DFT results

transition-state theory on optB88-vdW//r2SCAN+rVV10 run on amorphous SiO2 with 4.1 OH/nm², reaction [C5H9O2]* + Ru(tmm)(CO)3 → [C5H9O2]Ru(tmm)(CO)2* + CO (Ru(tmm)(CO)3 = tricarbonyl(trimethylenemethane)ruthenium) at a full inhibitor layer of pivalic acid (bound by tBuCOOH + OH* → C5H9O2* + H2O; 2.8 per nm²), less one molecule per cell,, 1.45 nm² surface unit cell, gas-phase pressure of 10 Pa (remark: not checked against measurements; one patch of a glass that a learned potential made; the slab has a lower form; with estimated vibrations) finished: kB T² d ln k_des/dT for the gaseous product at 250 °C = 0.25 eV, 250 °C desorption rate constant of the gaseous product, as log10(k/s⁻¹) = 12.7
r2SCAN+rVV10//rev-vdW-DF2 run on dissociation of cyclo[CH(O)CH2CH2CHCHCH]* into chd* and O* on the Ru(10-15) surface, chd: 1,3-cyclohexadiene (remark: the same calculation in rev-vdW-DF2 missed its lab check) finished: reaction barrier measured from the adsorbed reactant = 0.39 eV
HSE06 (relaxed in HSE06) run on interstitial oxygen in amorphous InGaZnO4, at a site where it rests at charge 0 as a peroxide ion, with O bonded to Ga at 1.96 Å, Zn at 2.07 Å, In at 2.38 Å, and O bonded to Ga at 2.05 Å, Ga at 2.12 Å, In at 2.38 Å (remark: a learned potential made the glass; not checked against measurements, and a related check on crystals missed; one site in one model; includes a lasting rearrangement of the glass) finished: effective correlation energy U = -0.75 eV
HSE06 + one-dimensional multiphonon theory run on monoclinic HfO2 (P21/c), interstitial Ir, net spin 0 μB at charge +1 and 1 μB at charge 0 (remark: one charge is never the lowest (negative U); the carrier changes its orbital on the way; from an extrapolated curve; near or past the s-wave limit, so it only shows fast capture; such values missed their lab check badly, and real capture can be far faster) finished: direct multiphonon electron capture cross-section at 300 K, charge state +1 = 1.8e-14 cm², direct multiphonon electron capture cross-section at 150 K, charge state +1 = 1.8e-15 cm², direct multiphonon electron capture cross-section at 450 K, charge state +1 = 4.2e-14 cm², Cn (300 K, direct multiphonon capture, defect charge q = +1 before capture) = 1.7e-07 cm³/s, thermal activation energy of σn near 300 K, electron capture at q = +1 = 0.07 eV
r2SCAN+rVV10//rev-vdW-DF2 run on CH3CH2I adsorbed on Mo(110) (remark: the same calculation in rev-vdW-DF2 missed its lab check on binding energies) finished: harmonic Gibbs free energy of adsorption at 10 Pa and 200 °C = -0.35 eV, harmonic Gibbs free energy of adsorption at 10 Pa and 300 °C = -0.11 eV, harmonic Gibbs free energy of adsorption at 10 Pa and 400 °C = 0.13 eV
r2SCAN meta-GGA run on S occupying Ru sites at the coincidence-lattice interface of RuAl(110) against N-terminated TiN(111), on the highest-compression Ru site, 1 solute per 1.64 nm², 13:21 surface-cell ratio, 11.3° in-plane rotation, TiN under 1.7% and -1.2% strain (remark: not checked against measurements; an idealized interface, with no sites tried inside the TiN) finished: solute segregation energy, referenced to a substitutional site in bulk RuAl (negative values favour segregation) = -1.08 eV
r2SCAN+rVV10 run on (2×1) reconstruction of clean Si(001), band of the umbrella of SiH3 bonded to Si (one mode per cell) at the reacting site after the step SiH4(g) → SiH3* + H* (at the two atoms of one dimer (bare Si and bare Si)), simulation cell of 2.4 nm² (remark: the product may have lower forms) finished: wave number (harmonic) = 863 cm-1, harmonic freq. (deuterated, H → D) = 639 cm-1
optB88-vdW//r2SCAN+rVV10 run on bare Cu(111), reaction Hf(NMe2)4 → Hf(NMe2)3* + NMe2* (Hf(NMe2)4 = tetrakis(dimethylamido)hafnium) at a full inhibitor layer of methanethiol (bound by MeSH → CH3S* + ½ H2; 6.1 per nm²), less one molecule per cell,, 1.48 nm² cell (remark: not checked against measurements; the inhibitors move aside, over an unknown barrier) finished: ΔE‡ relative to the separated reactants = 0.06 eV, reaction barrier from the adsorbed state = 0.69 eV, reaction energy before product desorption, relative to the separated reactants = -0.18 eV
r2SCAN+rVV10 run on benzaldehyde adsorbed on amorphous Si3N4 with 4.3 NH2 and 4.3 NH per nm², associative (non-dissociative) adsorption at 0.86 nm⁻² (remark: one small patch, and a learned potential made the glass; the surface is metastable, as it has a lower form; at best metastable, as a reacted form is lower in r2SCAN+rVV10) finished: shortest N-H···O hydrogen bond length, from surface H to acceptor O = 2.03 Å
HSE06 ΔSCF on r2SCAN+rVV10 geometries run on hydroxylated (001) surface of anatase TiO2 with 4.7 terminal OH groups per nm², O atom (in Cl2HOTi; bonded to H and Ti, and to Ti of the surface) of the adsorbed product of the step O-TiCl3* + H2O → O-TiCl2(OH)* + HCl (earlier: TiCl4 binds at O-H and loses Cl as HCl), at a coverage of 0.78/nm² (remark: not checked against measurements; the real surface's full reconstruction is left out; the product may have lower forms) finished: O 1s BE shift from O with 2 bonded H neighbors in H2O vapor = -2.18 eV
r2SCAN meta-GGA run on wurtzite GaN (No. 186), W on the Ga site, ground-state structure at each charge state q (remark: not checked against measurements) finished: lowest principal value of the elastic dipole tensor for q = +1, EF = E_VBM (positive = expansive) = 2.7 eV, intermediate principal component of the defect elastic dipole in charge state +1, Fermi energy at the valence-band maximum, positive for a defect that expands the host = 8.9 eV, P1 in the +1 charge state for EF = Ev (elastic dipole principal values ordered P1 ≥ P2 ≥ P3, positive for dilatation of the crystal) = 8.9 eV